With rMS-RPBEl, we obtain for Ti2Rh4Ni2B [I4/mmm] a N(E) within ~0.2 eV of E_F of 0.648 states/eV per atom.
Calculations on 1T-tin diselenide with rVV10 (remark: without LO-TO splitting) yield a maximum zone-center phonon frequency (no LO-TO splitting) of 221 cm-1.
With GGA-PBEsol, we obtain for triclinic Sn3As2SeS5 [P1] (ε_biax = +0.5% in the (010) plane) a largest As–ligand distance in the first coordination shell of 2.457 Å and a lattice strain Δd/d_0 of the (010) planes of -0.688 %.
With Hartree-Fock+SOC, we obtain for monoclinic Rb2InLuS4 [P2/m] (constrained to the Rb2InScS4 lattice) a computed bandgap of 8.92 eV.
With N12, we obtain for rhombohedral Pd3Se2 [R32] a computed bandgap of 0.00 eV.
With r2SCAN0, we obtain for RbLiWO4 [I-4] a computed bandgap of 7.57 eV.
With HSE, we obtain for tetragonal CaZr2Pt2 [I4/mmm] (remark: without LO-TO splitting) a maximum zone-center phonon frequency (no LO-TO splitting) of 233 cm-1.
With GGA-PBEsol, we obtain for cubic Ca4Te3O [Pm-3m] a compression modulus of 45 GPa.
With HSE, we obtain for tetragonal Cd5OSe4 [I-4m2] a volume per atom of 25.7 Å3/atom.
Calculations on Na2CoSnO4 [P2/m] with PBEsol+DMFT yield a maximum long-time d-shell magnetic moment in the paramagnetic phase of 2.882 Bohr magnetons and a max. instantaneous d moment of 2.904 Bohr magnetons.
With RPA@r2SCAN, we obtain for trigonal AlSiCN [P3m1] a formation energy of -0.94 eV atom⁻¹.
With HSE, we obtain for trigonal AlB2P3 [P3m1] a computed bandgap of 0.82 eV.